DFT (r2SCAN) gives the (100) face of BaAuZn₂Si [No. 107] (4.4 Å thin film) a surface energy of 0.86 J/m².

DFT-LDA gives HfZr₂B₆ [No. 162] a N(E) within ~0.4 eV of EF of 0.100 states/eV per atom.

r2SCAN+D3(BJ)-ATM predicts that Ti8C3N2 [C2/m] has a N(E) within ~0.4 eV of EF of 0.458 states/eV per atom.

DFT (r2SCAN) predicts that paramontroseite VO₂ [No. 62] has a N(E) within ~0.4 eV of EF of 0.415 states/eV per atom, a spin polarization P close to the Fermi level of 99.93 % and a max. atomic spin moment ms of 0.920 Bohr magnetons.

DFT (PBEsol) predicts that RbBeI₃ [No. 12] has an isotropic shear modulus μ (Hill approximation) of 4.74 GPa, a VRH Young's modulus of 12.14 GPa, a Hill-averaged Poisson ratio of 0.280, a polycrystalline longitudinal sound velocity of 1.926 km s⁻¹ and a transverse acoustic velocity vT in polycrystalline form of 1.064 km s⁻¹.

DFT (PBEsol) predicts that Pt replacing Ag (Pt_Ag) (site 2 of 2) in LaAg₄In₈ [No. 12] (Pt doping level: 25%) has a N(E) within ~0.4 eV of EF of 0.355 states/eV per atom.

r2SCAN+D3(BJ)-ATM gives the (010) surface of Y2Zr2O7 [C2/m] (14.1 Å film) a surface energy of 1.44 J/m².

hybrid DFT (HSE06) gives the (100) face of Pb₂SnSSe₂ [No. 44] (8.4 Å thin film) a VBM depth below vacuum of 4.77 eV.

DFT (r2SCAN) predicts that the (001) face of La₂GaTe [No. 63] (17.4 Å thin film) has a work function φ of 2.75 eV.

DFT (PBEsol) predicts that the (101̄0) face of ordered PdIn₀.₅Ga₀.₅ [No. 194] (10.8 Å thin film) has a N(E) within ~0.2 eV of EF of 0.390 states/eV per atom.

DFT (r2SCAN) predicts that Ba3CaMg [Cmcm] has a unit-cell parameter a of 6.443 Å, a lattice constant b of 25.02 Å, a unit cell dimension c of 6.414 Å, a density ρ of 3.061 g/cm³, an average nearest-neighbour interatomic distance of 3.932 Å and a shortest interatomic contact of 3.911 Å.

TM gives the (112̄0) face of HgZn₂S₃ [No. 156] (9.7 Å thin film) a VBM depth below vacuum of 5.82 eV.

DFT (r2SCAN) gives a neutral Zn vacancy in Ag2ZnGeTe4 [I-42m] (32-atom cell) a N(E) within ~0.4 eV of EF of 0.379 states/eV per atom.

hybrid DFT (HSE06) predicts that the (001) surface of Y2Zr2N3 [C2/m] (16.6 Å film) (remark: doubtful: it includes the strain energy of another functional's geometry) has a surface energy of 1.80 J/m².

vdW-DF-cx predicts that the (101) face of ordered PbSe₀.₅Te₀.₅ [No. 129] (8.4 Å thin film) has a surface energy of 0.50 J/m².

hybrid DFT (HSE06) gives Ba₂ZnBiSb [No. 36] a formation energy referenced to the Cmc21 phases of Ba₂ZnBi₂ and Ba₂ZnSb₂ of -0.585 meV atom⁻¹.